With LDA, we obtain for ZrSn3O8 in I-42m (remark: doubtful: it includes the strain energy of another functional's geometry) an energy relative to the composition-weighted average of ZrO2 and SnO2 in their P42/nmc forms of -5.842 meV/atom. With HSE, we obtain for SnZrO4 in I4_1/a, No. 88 (remark: doubtful: the cell and its end members may not have kept one structure) an energy relative to the composition-weighted average of ZrO2 and SnO2 in their P42/nmc forms of -23.57 meV/atom. With rigid-ion Morse (force field), we obtain for SnZr3O8 in I-42m, No. 121 (remark: doubtful: the cell and its end members may not have kept one structure) an energy relative to the composition-weighted average of ZrO2 and SnO2 in their P42/nmc forms of 20.48 meV/atom.